Calculated properties

r²SCAN+rVV10 run on orthorhombic InRb2CsP2 (Ibam, orthorhombic) finished: E_hull = 30 meV per atom, cohesive energy per atom = 2.53 eV atom⁻¹, mass per unit volume = 3.77 g/cm³
r²SCAN+U shifted to the HSE06 gap run on monoclinic UGaBr5 (C2/c, monoclinic) finished: theoretical absorption edge offset above Eg = 0.15 eV, direct optical absorption onset E_onset at 10 μm⁻¹ = 3.98 eV, absorption coefficient at 589 nm from direct transitions = 0.00 per μm, ideal solar conversion efficiency of a 0.5 micron thick PV cell without phonon-assisted absorption = 7.3 %
r²SCAN run on monoclinic Bi2Pd7Te2 (C2/m, monoclinic) finished: width of the hyperbolic frequency range = 0.00 eV, mean imaginary dielectric constant ε₂ due to interband transitions at wavelengths of 800 to 2500 nm = 39
r²SCAN+rVV10 run on triclinic C14H10N4 (P-1, triclinic) finished: bulk modulus B = 18 GPa
r²SCAN+rVV10 run on C6H8NO3P (P21) finished: hole effective mass along [100] = 1.6 mₑ, m*h,b = 8.3 mₑ, out-of-plane hole effective mass (⊥ ab) = 38 mₑ
r²SCAN run on MnNi2Pt (I-4m2) finished: maximum sphere-projected spin moment = 3.72 μ_B
r²SCAN run on tetragonal SnPtSrSi2 (I4mm, tetragonal) finished: total DOS at the Fermi energy calculated with SOC = 0.31 per eV per atom
r²SCAN run on tetragonal In7Ir2La (I4/mmm, tetragonal) finished: electric field gradient (EFG) Vzz at lanthanum nuclei = 2.94 ×10²¹ V/m², asymmetry parameter of the electric field gradient at La = 0.00, magnitude of the La quadrupole coupling constant = 14.7 MHz, highest ν_NQR(La) = 3.14 MHz
r²SCAN run on cubic Ga7Ag (Fm-3m, cubic) finished: g(EF) = 0.28 per eV per atom
r²SCAN run on rhombohedral CaBa2SbO6 (R-3, rhombohedral) finished: electric field gradient (EFG) Vzz at barium nuclei = 0.28 ×10²¹ V/m², asymmetry parameter of the electric field gradient at Ba = 0.00, magnitude of the Ba quadrupole coupling constant = 1.58 MHz, highest ν_NQR(Ba) = 0.791 MHz, electric field gradient (EFG) Vzz at calcium nuclei = 0.06 ×10²¹ V/m², asymmetry parameter of the electric field gradient at Ca = 0.00
r²SCAN+rVV10 run on monoclinic Cs4Sb2Se5 (Cm, monoclinic) finished: E_hull = 31 meV per atom, cohesive energy per atom = 3.04 eV atom⁻¹, mass per unit volume = 4.18 g/cm³, energy of formation including the spin-orbit interaction = -1.014 eV atom⁻¹
r²SCAN+rVV10 run on monoclinic SnBr4·5H2O (C2/c, monoclinic) finished: ΔE(VB1–VB2) = 0.00 eV